Calculations on K2AgRhCl6 (space group Fm-3m, No. 225) with HSE06 yield a formation energy per atom of -1.28 eV atom⁻¹.
Calculations on Ti2NiF9 (space group P-3m1) with HSE06 (remark: doubtful) yield a formation energy per atom of -3.31 eV atom⁻¹.
With HSE06, we obtain for TlSnBi (space group I4mm, No. 107) (remark: doubtful: it includes the strain energy of another functional's geometry) a formation energy per atom of 0.10 eV atom⁻¹.
Calculations on Ca3Hg (space group Cmcm, No. 63) with PBEsol yield a formation energy per atom of -0.34 eV atom⁻¹. Measurements on Ca3Hg (Pnma) find a formation enthalpy of -118 kJ/mol (298 K, Knudsen effusion mass spectrometry).